Simulation summary

compound & space group & case & functional & heat of formation [eV atom⁻¹] \\
\hline
BiO2 & P42/mnm & - & r²SCAN & -1.00 \\
Sc$_{2}$S$_{0.75}$Se$_{2.25}$ & Fddd & random solid solution & r²SCAN & -2.02 \\
Cu$_{2}$MgMn$_{3}$O$_{8}$ & P4$_{3}$32 & - & r²SCAN & -1.88 \\
Hf$_{0.762}$Ti$_{0.238}$Te$_{2}$ & P$\bar{3}$m1 & random solid solution & r²SCAN+rVV10 & -0.94 \\
PaO$_{2}$Br & Cmcm & - & r²SCAN+rVV10 & -3.25 \\
Sc2Te0.312Se2.688 & Fddd & random alloy & r²SCAN+rVV10 & -1.91 \\
Ni0.75Mg0.25PdF6 & R-3 & random alloy & r²SCAN+U & -1.95 \\
In0.933B0.067N & P63mc & random alloy & r²SCAN & -0.09 \\